First-principles data

Q: What does HSE06 give for K on Ga's site in zinc-blende GaP (space group F-43m)?
A: The shortest K–P bond length, q = 0 is 2.78 Å, the K displacement from the ideal lattice site, charge state 0 is 1.20 Å, the shortest K–P bond length, q = -1 is 2.70 Å, the K displacement from the ideal lattice site, charge state -1 is 1.03 Å, the shortest K–P bond length, q = -2 is 2.73 Å and the K displacement from the ideal lattice site, charge state -2 is 0.95 Å.